DFT results

* Bi2InRhO6 in P21/c: r2SCAN E<sub>f</sub> -1.29 eV per atom
* LaCuSbO in P4/nmm: r2SCAN V<sub>zz</sub>(La) 7.77 ×10²¹ V/m², EFG asymmetry (La) 0.00, abs(C<sub>Q</sub>) for La 38.7 MHz, highest La NQR frequency 8.29 MHz, V<sub>zz</sub>(Cu) 0.87 ×10²¹ V/m², EFG asymmetry (Cu) 0.00